Calculations on In₂NbS₂ [R3m] (wavelength: 633, thickness: 10) with r2SCAN, for the best-conducting or the mean polarisation yield a lowest plasmon energy for the most conductive or the average polarisation of 4.30 eV.
With r2SCAN, for the best-conducting or the mean polarisation, we obtain for SrPtCd [P-62m] (wavelength: 633, thickness: 10) a lowest plasmon energy for the most conductive or the average polarisation of 11.03 eV.
Calculations on Li5Pt3Sb4 [P-43m] with r2SCAN, for the best-conducting or the mean polarisation yield a lowest plasmon energy for the most conductive or the average polarisation of 15.37 eV.
With r2SCAN+rVV10, for the best-conducting or the mean polarisation, we obtain for ThCr2Si2-type YIr₂Si₂ (remark: above a zero of ε1 at 2.70 eV that is too damped to count) a lowest plasmon energy for the most conductive or the average polarisation of 18.27 eV.
Calculations on fluorite-type AuGa₂ with r2SCAN, for the best-conducting or the mean polarisation yield a lowest plasmon energy for the most conductive or the average polarisation of 14.69 eV.
Calculations on CaIn₂Sn₂ [Cmmm] (wavelength: 300, thickness: 10) with PBE, for the best-conducting or the mean polarisation yield a lowest plasmon energy for the most conductive or the average polarisation of 11.89 eV.
Calculations on PbMo₂O₆ [P4/mmm] (wavelength: 633, thickness: 10) with PBEsol, for the best-conducting or the mean polarisation yield a lowest plasmon energy for the most conductive or the average polarisation of 1.83 eV.
With r2SCAN, for the best-conducting or the mean polarisation, we obtain for SrAlSn [P3m1] (remark: above a zero of ε1 at 0.94 eV that is too damped to count) a lowest plasmon energy for the most conductive or the average polarisation of 11.78 eV.
With PBEsol, for the best-conducting or the mean polarisation, we obtain for CaMg₅Pd₂ [Amm2] (wavelength: 532, thickness: 10) a lowest plasmon energy for the most conductive or the average polarisation of 9.46 eV.
With r2SCAN, for the best-conducting or the mean polarisation, we obtain for LiAl₂ [I4₁/amd] a lowest plasmon energy for the most conductive or the average polarisation of 14.35 eV.
Calculations on SrMgIn₆ [Fm3̄m] with r2SCAN, for the best-conducting or the mean polarisation yield a lowest plasmon energy for the most conductive or the average polarisation of 11.40 eV.
Calculations on SrPtAs [P63/mmc] (wavelength: 633, thickness: 10) with PBEsol, for the best-conducting or the mean polarisation yield a lowest plasmon energy for the most conductive or the average polarisation of 3.12 eV.
Calculations on MgNbPt [F-43m] with r2SCAN, for the best-conducting or the mean polarisation yield a lowest plasmon energy for the most conductive or the average polarisation of 14.63 eV.
Calculations on ScNiSi [Pnma] with r2SCAN+rVV10, for the best-conducting or the mean polarisation yield a lowest plasmon energy for the most conductive or the average polarisation of 17.06 eV.
Calculations on LiMgCdIn [I4/mmm] with r2SCAN, for the best-conducting or the mean polarisation yield a lowest plasmon energy for the most conductive or the average polarisation of 10.85 eV.
Calculations on Pt₃Ga₇ [Im3̄m] with r2SCAN, for the best-conducting or the mean polarisation (remark: above a zero of ε1 at 1.71 eV that is too damped to count) yield a lowest plasmon energy for the most conductive or the average polarisation of 14.89 eV.
Calculations on Hf2NH2 [P-3m1] with r2SCAN+rVV10, for the best-conducting or the mean polarisation yield a lowest plasmon energy for the most conductive or the average polarisation of 19.03 eV.
With r2SCAN+rVV10, for the best-conducting or the mean polarisation, we obtain for niobium indium carbide MAX phase [P6₃/mmc] a lowest plasmon energy for the most conductive or the average polarisation of 17.58 eV.
Calculations on Y2PtCu [Fm-3m] with r2SCAN, for the best-conducting or the mean polarisation yield a lowest plasmon energy for the most conductive or the average polarisation of 10.77 eV.
With r2SCAN+rVV10, for the best-conducting or the mean polarisation, we obtain for CaZnIn₂ [I4/mcm] a lowest plasmon energy for the most conductive or the average polarisation of 11.81 eV.
Calculations on Li₂Cd₂Zn [P4/m] with r2SCAN, for the best-conducting or the mean polarisation yield a lowest plasmon energy for the most conductive or the average polarisation of 9.10 eV.
With r2SCAN+rVV10, for the best-conducting or the mean polarisation, we obtain for BaNiSi [Pnma] a lowest plasmon energy for the most conductive or the average polarisation of 10.64 eV.
With PBEsol, for the best-conducting or the mean polarisation, we obtain for HfRh₂Pd [P4/mmm] (wavelength: 633, thickness: 10) (remark: above a zero of ε1 at 1.66 eV that is too damped to count) a lowest plasmon energy for the most conductive or the average polarisation of 9.81 eV.
With r2SCAN+rVV10, for the best-conducting or the mean polarisation, we obtain for SrCaInN [P4/nmm] (remark: above a zero of ε1 at 1.43 eV that is too damped to count) a lowest plasmon energy for the most conductive or the average polarisation of 10.03 eV.
Calculations on Ca₂Pt₂Si [C2/c] (wavelength: 633, thickness: 10) with PBEsol, for the best-conducting or the mean polarisation (remark: above a zero of ε1 at 3.48 eV that is too damped to count) yield a lowest plasmon energy for the most conductive or the average polarisation of 13.30 eV.
With r2SCAN, for the best-conducting or the mean polarisation, we obtain for TaMoS₄ [P3m1] (wavelength: 633, thickness: 10) a lowest plasmon energy for the most conductive or the average polarisation of 0.86 eV and a ħω at interband Im ε = 1 (best-conducting or mean polarization) of 0.85 eV.
Calculations on BeTi₃N₄ [R3m] with r2SCAN+rVV10, for the best-conducting or the mean polarisation yield a lowest plasmon energy for the most conductive or the average polarisation of 1.95 eV.
With PBE, for the best-conducting or the mean polarisation, we obtain for Li₂PdPt [P6̄m2] (wavelength: 633, thickness: 10) a lowest plasmon energy for the most conductive or the average polarisation of 7.69 eV.
With PBEsol, for the best-conducting or the mean polarisation, we obtain for Zr2B [P-3m1] (wavelength: 633, thickness: 10) (remark: above a zero of ε1 at 1.95 eV that is too damped to count) a lowest plasmon energy for the most conductive or the average polarisation of 17.72 eV.
With r2SCAN+rVV10, for the best-conducting or the mean polarisation, we obtain for ordered Ta₀.₅Nb₀.₅S₂ [P3̄m1] a lowest plasmon energy for the most conductive or the average polarisation of 21.60 eV.
With r2SCAN+rVV10, for the best-conducting or the mean polarisation, we obtain for Hg₅O [R3̄m] (remark: above a zero of ε1 at 0.54 eV that is too damped to count) a lowest plasmon energy for the most conductive or the average polarisation of 7.95 eV.
Calculations on LiMgHg [P6₃/mmc] with r2SCAN, for the best-conducting or the mean polarisation yield a lowest plasmon energy for the most conductive or the average polarisation of 10.31 eV.